DFT results

Calculations on an In atom (neighbours O at 2.10, 2.12, 2.15, 2.29 and 2.58 Å; H at 1.99 Å; nearest metal In at 3.25 Å; 1.99 Å from the defect) at interstitial H (charge -1; as H on metal; nearest metals In at 2.0 Å, In at 2.1 Å, In at 2.8 Å, In at 3.0 Å and Zn at 3.0 Å) in amorphous In-Zn oxide (In:Zn = 2:1) with r2SCAN ΔSCF (remark: not checked against measurements; a learned potential made the glass; usually not the lowest form at this charge; includes a lasting rearrangement of the glass; without the cell's charged background, about 0.2 eV higher per unit of positive charge) yield an In 3d BE shift vs. mean In BE of the defect-free film of -0.08 eV.
Calculations on an In atom (with a share of the trapped electrons; neighbours O at 2.17, 2.17, 2.24, 2.27 and 2.33 Å; H at 2.38 Å; nearest metal In at 3.09 Å; 1.96 Å from the defect) at an O vacancy holding one H (charge -1; as H on metal; the missing O was bonded to 2 In and 2 Ga; nearest metals In at 1.6 Å, In at 2.0 Å, Ga at 2.2 Å, Ga at 3.0 Å and Ga at 3.3 Å) in non-crystalline In-Ga oxide of metal composition In:Ga = 2:1 with LAK ΔSCF on r2SCAN geometries (remark: not checked against measurements; a learned potential made the glass; it may ionize in a larger cell; metals trap two of the electrons, and in HSE06 such forms are almost never as stable as charge +1; includes a lasting rearrangement of the glass; without the cell's charged background, about 0.2 eV higher per unit of positive charge) yield an In 3d BE shift vs. mean In BE of the defect-free film of -0.49 eV.
With HSE06 ΔSCF on r2SCAN geometries, we obtain for an In atom (neighbours O at 2.05, 2.09, 2.15 and 2.18 Å; H at 1.81 Å; nearest metal Zn at 3.08 Å; 1.81 Å from the defect) at interstitial H (charge -1; as H on metal; nearest metals In at 1.8 Å, In at 1.9 Å, In at 3.1 Å, In at 3.3 Å and Ga at 3.4 Å) in amorphous In-Ga-Zn-O (In:Ga:Zn = 3:1:1) (remark: not checked against measurements; a learned potential made the glass; usually not the lowest form at this charge; without the cell's charged background, about 0.2 eV higher per unit of positive charge) an In 3d BE shift vs. mean In BE of the defect-free film of -0.31 eV.
With HSE06 ΔSCF on r2SCAN geometries, we obtain for an In atom (neighbours O at 2.17, 2.20, 2.21, 2.29 and 2.31 Å; H at 1.81 Å; nearest metal In at 3.36 Å; 1.81 Å from the defect) at interstitial H (charge -1; as H on metal; nearest metals In at 1.8 Å, In at 2.6 Å, In at 2.9 Å, In at 3.0 Å and In at 3.1 Å) in amorphous In-Ga-Zn oxide (In:Ga:Zn = 10:1:1) (remark: not checked against measurements; a learned potential made the glass; the structure isn't a minimum in HSE06; usually not the lowest form at this charge; without the cell's charged background, about 0.2 eV higher per unit of positive charge) an In 3d BE shift vs. mean In BE of the defect-free film of -0.43 eV.
Calculations on a metal with a share of the trapped electrons at an O vacancy holding one H (charge -1; with two electrons trapped on metals) in amorphous In-Ga-Zn oxide (In:Ga:Zn = 4:2:3) with LAK ΔSCF on r2SCAN geometries (remark: not checked against measurements; a learned potential made the glass; without the cell's charged background, about 0.2 eV higher per unit of positive charge; most sites may ionize in a larger cell; some sites include a lasting rearrangement of the glass; most sites are probably less stable than at charge +1) yield an avg. ΔBE(In 3d) (9 sites bonded to 3 O, vs. mean In BE of the defect-free film) of -0.44 eV, an avg. ΔBE(In 3d) (10 sites bonded to 4 O, vs. mean In BE of the defect-free film) of -0.44 eV and an avg. ΔBE(In 3d) (5 sites bonded to 5 O, vs. mean In BE of the defect-free film) of -0.59 eV.